Simulation summary

HSE06@PBE predicts that a (001)-oriented surface of HfO₄Zr in P2₁, monoclinic (10.6 Å film) has a calculated electronic band gap of 4.13 eV.
GGA-PBEsol predicts that a (100)-oriented surface of Hg₂MgSTe₂ in Imm2, orthorhombic (4.5 Å film) has an IP of 5.26 eV.
WC predicts that Si2GeN4 in P21/m (remark: doubtful: it includes the strain energy of another functional's geometry) has an enthalpy of formation of -0.80 eV per atom.
GGA-PBE gives a (100)-oriented surface of Au₄LuZr in C2/m, monoclinic (8.9 Å film) a mean NN distance of 2.917 angstrom, an extent of the slab's atomic coordinates along the surface normal of 7.427 angstrom and a shortest interatomic distance d_min of 2.860 angstrom.
LDA predicts that a freestanding sheet of Ag₂Cl₆Re in R3̄, rhombohedral (2 layers) has an electron affinity χ of 5.88 eV.
LDA predicts that a (110)-oriented surface of PbTe in Fm3̄m, cubic (13.5 Å film) has an electron affinity χ of 4.27 eV. Experimentally, PbTe (Fm-3m) has an electron affinity of 4.6 eV.
GGA-PBEsol predicts that Ca₃GeSi₅ in R3, rhombohedral (remark: doubtful: it includes the strain energy of another functional's geometry) has a mixing energy relative to CaGe₂ and CaSi₂ in the P3̄m1 structure of 4.780 meV/atom.
LAK gives a freestanding sheet of rucklidgeite (Bi₂PbTe₄) in R3̄m, rhombohedral (2 layers) an electron affinity χ of 4.05 eV.
LDA+U gives a (112̄0)-oriented surface of MnOTeZn in P3m1, trigonal (5.9 Å film) an IP of 5.37 eV.
GGA-PBE gives a (112̄0)-oriented surface of As₃Ga₅P₂ in R3m, rhombohedral (6.0 Å film) a surface energy σ of 0.65 J m⁻².
MACE-MPA-0 (machine-learned potential) gives a freestanding sheet of S₃Sc₄SeTe₂ an enthalpy of formation of -1.45 eV per atom.
HSE06@PBE gives C₅GeSi₆ in P31m, trigonal a calculated largest E_g near the Fermi energy of 2.315 eV and a calculated HOMO-LUMO gap of 2.315 eV.